Simulation summary

formula	space group	method	ρ [g/cc]	average distance from each atom to its closest neighbor [Å]	unit-cell edge length a [Å]	mean bond length between the Al site and its 8 nearest neighbours [Å]
SrAl2Y	Fm-3m	r²SCAN	3.601	3.256	7.519	3.256